{"compound": "free-standing (111) slab of polar orthorhombic (Pca21) Hf0.5Zr0.5O2 with 5 cation layers", "system": "polar axis: c, cation order: alternating Hf/Zr planes, added O (as peroxide): 4 per face per 45 Å² cell", "method": "r2SCAN+rVV10", "remark": "not checked against measurements", "mean bond length in cation layer 4 (counted from the polarization's positive face) [Å]": 2.121, "mean bond length in cation layer 5 (counted from the polarization's positive face) [Å]": 2.151}